{"compound": "Pd2Se3Tl", "space_group": "#164", "method": "Boltzmann equation in r²SCAN", "off-diagonal share of κ_lat at room temperature with the r2SCAN meta-GGA [%]": 7.80, "anisotropy factor κ_lat(max)/κ_lat(min) at room temperature from the BTE with the r2SCAN meta-GGA": 5.52, "lowest directional κ_L at room temperature (r2SCAN, phonon BTE) [W/m-K]": 0.36, "mean fractional phonon linewidth ⟨Γ/ω⟩ at room temperature from r²SCAN [%]": 2.0, "BTE-calculated mean phonon thermal conductivity κ_ph at room temperature using the r²SCAN functional [W/m-K]": 1.44}
{"compound": "LaCu2Al4Si", "space_group": "Pmm2", "method": "r2SCAN", "B_0 [GPa]": 94}